DFT results

Mo2Ta (space group #63), (0 0 1) surface, film 11.2 angstroms in thickness by WC → work function φ 4.3 eV
MnNbP (space group #62), (0 1 0) surface, film 5.4 angstroms in thickness by GGA-PBE → work function φ 4.3 eV